Simulation summary

- NiVO(PO4)2 (Pnma, No. 62): r2SCAN+U nearest-neighbour bond length d(P–O) 1.51 Å, nearest-neighbour bond length d(V–O) 1.64 Å, nearest-neighbour bond length d(Ni–O) 1.98 Å
- Cu2FeI4 (I-42m, No. 121): r2SCAN+U+rVV10 m*_DOS (electrons) 7.4 mₑ, effective density of states at the conduction band edge at 300 K 5e+20 cm^-3, energy separation to the next conduction band of the same spin 0.04 eV, effective mass of a hole (m*_h) 2.3 mₑ, m*_DOS,h 4.8 mₑ, valence-band effective DOS at 300 K 2.6e+20 cm^-3
- TiTaW3 (Cm, No. 8): r2SCAN meta-GGA 400–700 nm absorption cross section per volume of a sphere in water in the small-particle limit 12 μm²/μm³, 700–1350 nm absorption cross section per volume of a sphere in water in the small-particle limit 4.6 μm²/μm³
- MgTiIn (Pmmn): r2SCAN meta-GGA average Bader volume per Mg atom 10.3 Å3, average Bader volume per Ti atom 15.5 Å3, average Bader volume per In atom 34.8 Å3
- Na2USiO6 (P42/m, No. 84): r2SCAN meta-GGA E_hull 0.0 meV/atom, cohesive energy per atom 5.82 eV per atom, density 5.05 g/cm3, formation energy per atom including spin-orbit coupling -2.910 eV per atom; vs experimental value: Na2USiO6 (I41/acd): density = 4.85 g/cm³ (single crystal)
- SrCu3Rh4O12 (Im-3, No. 204): r2SCAN+U number of electrons in occupied 3d states per Cu atom 9.2, centre of gravity of the occupied Cu 3d states with respect to the Fermi energy -3.66 eV, number of electrons in occupied 4d states per Rh atom 7.0, centre of gravity of the occupied Rh 4d states with respect to the Fermi energy -3.45 eV, number of electrons in occupied 2p states per O atom 4.9, centre of gravity of the occupied O 2p states with respect to the Fermi energy -4.00 eV
- C17H16N2O4S (P-1, No. 2): r2SCAN+rVV10 ΔE_f -0.23 eV per atom
- RbLaMgBr6 (P-31c, No. 163): r2SCAN+rVV10 EFG tensor eigenvalue V_zz for Br -8.32 ×10²¹ V/m², (V_xx − V_yy)/V_zz at the Br site 0.73, magnitude of the Br quadrupole coupling constant 62.1 MHz, highest-frequency Br NQR line 33.7 MHz
- LaBiO4 (C2/c, No. 15): r2SCAN meta-GGA stiffness coefficient c11 233 GPa, stiffness coefficient c12 68.6 GPa, stiffness coefficient c13 109 GPa, stiffness coefficient c22 166 GPa, stiffness coefficient c23 86.5 GPa, stiffness coefficient c33 191 GPa
- La3RuAl (P-1, No. 2): r2SCAN meta-GGA PDOS(E_F) of lanthanum 5d orbitals per eV per atom of La 0.59, PDOS(E_F) of lanthanum 4f orbitals per eV per atom of La 0.070, PDOS(E_F) of ruthenium 4d orbitals per eV per atom of Ru 0.25, PDOS(E_F) of aluminum 3p orbitals per eV per atom of Al 0.27
- Mo3S3Br (R-3, No. 148): r2SCAN meta-GGA ε_1 at 633 nm 15, dielectric loss factor ε″ at 633 nm wavelength 12
- YBCO-124 (Ba2YCu4O8): r2SCAN meta-GGA ε″ (interband, 0.5 eV) 3.0, ε″ (interband, 0.75 eV) 1.5, ε″ (interband, 1 eV) 2.7, ε″ (interband, 1.25 eV) 10, ε″ (interband, 1.5 eV) 7.1, ε″ (interband, 2 eV) 4.4
- La12Co6Al (Im-3, No. 204): r2SCAN meta-GGA interstitial electron count per f.u. 0.60
- KAg3S2 (Fd-3m): r2SCAN with spin–orbit coupling VB spin splitting 0.00 meV, spin-splitting coefficient α_VB 0.00 eV Å, CB spin splitting 0.00 meV, spin-splitting coefficient α_CB 0.00 eV Å
- Fr2NaMo3F12 (R-3m, No. 166): r2SCAN+U ΔE_f -2.90 eV per atom
- Ba2NdMoO6 (C2/m, No. 12): r2SCAN+U nearest-neighbour bond length d(Mo–O) 1.91 Å, nearest-neighbour bond length d(Nd–O) 2.33 Å, nearest-neighbour bond length d(Ba–O) 2.77 Å
- LiPr2RuO6 (P21/c, No. 14): r2SCAN meta-GGA effective hole mass along a direction tilted 13° from the normal to the a–b plane 2.6 mₑ, b-axis hole effective mass 3.8 mₑ, hole band mass in a direction inclined at 13° to [100] 5.0 mₑ
- CsCeFeSe3 (Cmcm): r2SCAN+rVV10 ΔE_f -1.46 eV per atom
- Sc6Ga2Al (Immm, No. 71): r2SCAN meta-GGA average Bader volume per Sc atom 16.0 Å3, average Bader volume per Ga atom 29.7 Å3, average Bader volume per Al atom 39.3 Å3
- YMoN3 (Cmcm): r2SCAN meta-GGA EFG tensor eigenvalue V_zz for Y -5.72 ×10²¹ V/m², (V_xx − V_yy)/V_zz at the Y site 0.07, EFG tensor eigenvalue V_zz for Mo -11.7 ×10²¹ V/m², (V_xx − V_yy)/V_zz at the Mo site 0.32, magnitude of the Mo quadrupole coupling constant 6.22 MHz, highest-frequency Mo NQR line 1.83 MHz
- Fe7Sb10O18Cl8 (P-1): r2SCAN+U+rVV10 number of electrons in occupied 2p states per O atom 5.1, centroid of the occupied O 2p PDOS (E_VBM = 0) -4.26 eV, number of electrons in occupied 3p states per Cl atom 5.6, centroid of the occupied Cl 3p PDOS (E_VBM = 0) -3.11 eV
- NpH2F4 (P2/m, No. 10): HSE06 hybrid DFT calculated VBM–CBM gap 3.52 eV
- Ba8IrPd3 (C222): r2SCAN meta-GGA stiffness coefficient c11 25.0 GPa, stiffness coefficient c12 9.5 GPa, stiffness coefficient c13 10.9 GPa, stiffness coefficient c22 22.1 GPa, stiffness coefficient c23 9.7 GPa, stiffness coefficient c33 32.5 GPa
- Ba4P2O (I4/mmm): r2SCAN+rVV10 E_hull 12 meV/atom, cohesive energy per atom 4.40 eV per atom, density 4.75 g/cm3